Calculations on gaseous SeCl(OMe) (name: chloro(methoxo)selenium) with ωB97M-V//ωB97X-D3(BJ) yield a Se 4p share of the extra electron's orbital in the relaxed anion of 81 %, a Cl 3p share of the extra electron's orbital in the relaxed anion of 13 % and a root-mean-square radius of the extra electron's orbital in the relaxed anion of 1.7 Å.